- Bi3SbPO4Cl (space group Cm): PBE (remark: doubtful: the cell and its end members may not have kept one structure) ΔE_mix vs. C2/m Bi4PO4Cl and C2/m Sb4PO4Cl -27.04 meV per atom
- BiSb3PO4Cl (space group Cm): PBE (remark: doubtful: the cell and its end members may not have kept one structure) ΔE_mix vs. C2/m Bi4PO4Cl and C2/m Sb4PO4Cl -17.85 meV per atom
- Bi2Sb2PO4Cl (space group Cm): MACE-MPA-0 (machine-learned potential) (remark: doubtful: the cell and its end members may not have kept one structure) ΔE_mix vs. C2/m Bi4PO4Cl and C2/m Sb4PO4Cl -18.82 meV per atom